Calculated properties

With DFT (r2SCAN), we obtain for Co6ZnGeC2 (P4/mmm) (+1.6% biaxial strain in the (001) plane) (remark: doubtful) a mean density of states in a window of roughly ±0.2 eV centred on EF of 0.614 states/eV per atom.
Calculations on Ir2Ni2SiGe3 (Pm) with RPBE yield a mean density of states in a window of roughly ±0.2 eV centred on EF of 0.316 states/eV per atom.
Calculations on Zr3N2 (R3m) with DFT (LDA) yield a mean density of states in a window of roughly ±0.2 eV centred on EF of 0.746 states/eV per atom.
Calculations on AlB3N2As2 (P3m1) with GFN1-xTB (tight binding) yield a mean density of states in a window of roughly ±0.2 eV centred on EF of 0.210 states/eV per atom.
With DFT (PBE), we obtain for Zr7Nb2 (P-6m2) a mean density of states in a window of roughly ±0.2 eV centred on EF of 1.200 states/eV per atom.
Calculations on Ru3Ir2Co (C2/m) ((100) in-plane biaxial strain of +1%) with DFT (PBEsol) yield a mean density of states in a window of roughly ±0.2 eV centred on EF of 1.069 states/eV per atom, a spin polarisation of the electronic states near the Fermi level of -1.60 %, a maximum site-projected spin moment of 0.708 Bohr magnetons, a total energy per atom referenced to zero strain of 5.574 meV atom⁻¹ and an average in-plane stress (tensile positive) of 6.811 GPa.
With r2SCAN+rVV10, we obtain for PbHfNAs (P3m1) a mean density of states in a window of roughly ±0.2 eV centred on EF of 0.343 states/eV per atom and a ⟨vF⟩ of 8.322 10⁵ m/s.
Calculations on PdCr2RuP4 (P-3m1) with revTPSS yield a mean density of states in a window of roughly ±0.2 eV centred on EF of 0.552 states/eV per atom.
Calculations on FeCo2Ni (P4/mmm) with DFT (r2SCAN) yield a mean density of states in a window of roughly ±0.2 eV centred on EF of 0.743 states/eV per atom, a spin polarisation of the electronic states near the Fermi level of -60.07 % and a maximum site-projected spin moment of 2.944 Bohr magnetons.
With DFT (PBE), we obtain for PdPtAu2 (P-6m2) a mean density of states in a window of roughly ±0.2 eV centred on EF of 0.578 states/eV per atom and a ⟨vF⟩ of 6.072 10⁵ m/s.
With DFT (LDA), we obtain for TaTiSi2 (Cmmm) (+0.8% biaxial strain in the (010) plane) a mean density of states in a window of roughly ±0.2 eV centred on EF of 0.519 states/eV per atom, a total energy per atom referenced to zero strain of 2.210 meV atom⁻¹ and an average in-plane stress (tensile positive) of 3.051 GPa.
With rev-vdW-DF2, we obtain for ZrWC2 (P-6m2) (-1.2% biaxial strain in the (0001) plane) a mean density of states in a window of roughly ±0.2 eV centred on EF of 0.646 states/eV per atom, a ⟨vF⟩ of 3.184 10⁵ m/s, a total energy per atom referenced to zero strain of 6.308 meV atom⁻¹ and an average in-plane stress (tensile positive) of -7.262 GPa.
With DFT (PBEsol), we obtain for TbAl4 (Imma) (-1% biaxial strain in the (001) plane) a mean density of states in a window of roughly ±0.2 eV centred on EF of 1.604 states/eV per atom, a spin polarisation of the electronic states near the Fermi level of -82.63 %, a maximum site-projected spin moment of 5.904 Bohr magnetons, a total energy per atom referenced to zero strain of 1.784 meV atom⁻¹ and an average in-plane stress (tensile positive) of -1.577 GPa.
Calculations on Co3Pd (P-6m2) with DFT (PBE) yield a mean density of states in a window of roughly ±0.2 eV centred on EF of 1.034 states/eV per atom, a ⟨vF⟩ of 2.868 10⁵ m/s, a spin polarisation of the electronic states near the Fermi level of -70.19 %, a maximum site-projected spin moment of 1.781 Bohr magnetons, an orientationally averaged unscreened plasma frequency of 5.797 eV and an ab-plane unscreened plasma frequency of 6.029 eV.
With DFT (PBEsol), we obtain for L11 PtCu (P = 6 GPa) a mean density of states in a window of roughly ±0.2 eV centred on EF of 0.407 states/eV per atom, a ⟨vF⟩ of 7.642 10⁵ m/s, an orientationally averaged unscreened plasma frequency of 7.218 eV, an ab-plane unscreened plasma frequency of 8.096 eV, a free-carrier plasma energy in the c direction of 5.019 eV and an orientation-averaged ρλ product of 7.871 10⁻¹⁶ Ω m².
With DFT (PBEsol), we obtain for Hf2TaNbC4 (C2/m) ((001) in-plane biaxial strain of +3%) a mean density of states in a window of roughly ±0.2 eV centred on EF of 0.312 states/eV per atom, a total energy per atom referenced to zero strain of 39.68 meV atom⁻¹ and an average in-plane stress (tensile positive) of 17.35 GPa.
Calculations on Ti2IrPtSi4 (Pm) (-0.5% uniaxial strain along [010]) with DFT (PBE) yield a mean density of states in a window of roughly ±0.2 eV centred on EF of 0.455 states/eV per atom, a total energy per atom referenced to zero strain of 0.130 meV atom⁻¹ and a uniaxial stress σ (positive in tension) of -0.625 GPa.
With DFT (PBEsol), we obtain for BaLaFe2O6 (Fm-3m) (-1% strain applied along the [111] axis) a mean density of states in a window of roughly ±0.2 eV centred on EF of 0.338 states/eV per atom, a spin polarisation of the electronic states near the Fermi level of -46.41 %, a maximum site-projected spin moment of 2.736 Bohr magnetons, a total energy per atom referenced to zero strain of 1.072 meV atom⁻¹ and a uniaxial stress σ (positive in tension) of -2.765 GPa.
Calculations on Sr2FeCuO6 (Fm-3m) with DFT (LDA) yield a mean density of states in a window of roughly ±0.2 eV centred on EF of 0.478 states/eV per atom, a spin polarisation of the electronic states near the Fermi level of -34.83 % and a maximum site-projected spin moment of 2.331 Bohr magnetons.
With DFT (PBE), we obtain for Pt2GaBi (Pmmn) (-2% biaxial strain in the (001) plane) a mean density of states in a window of roughly ±0.2 eV centred on EF of 0.392 states/eV per atom.
With DFT (PBE), we obtain for WGeSi (Cmmm) ((001) in-plane biaxial strain of +1.2%) a mean density of states in a window of roughly ±0.2 eV centred on EF of 0.219 states/eV per atom, a total energy per atom referenced to zero strain of 6.073 meV atom⁻¹ and an average in-plane stress (tensile positive) of 5.461 GPa.
With DFT (PBEsol), we obtain for B2 ZnRh a mean density of states in a window of roughly ±0.2 eV centred on EF of 0.794 states/eV per atom, a ⟨vF⟩ of 4.663 10⁵ m/s, an arithmetic mean of the Voigt and Reuss shear moduli of 84.21 GPa, a VRH Young's modulus of 221.7 GPa, an elastic constant C11 of 266.9 GPa and an elastic constant C12 of 168.4 GPa.
Calculations on MnRuAs (P-62m) (P = 6 GPa) with DFT (r2SCAN) yield a mean density of states in a window of roughly ±0.2 eV centred on EF of 0.281 states/eV per atom, a spin polarisation of the electronic states near the Fermi level of -56.81 % and a maximum site-projected spin moment of 3.819 Bohr magnetons.
Calculations on Ag2Na2PF (P4mm) (P = 10 GPa) with DFT (LDA) yield a mean density of states in a window of roughly ±0.2 eV centred on EF of 0.261 states/eV per atom.